First-principles data

We ran HSE06@PBE on BiSbO4 (space group Cmmm) (+1.6% biaxial strain in the (001) plane) and found that its calculated band gap is 1.90 eV.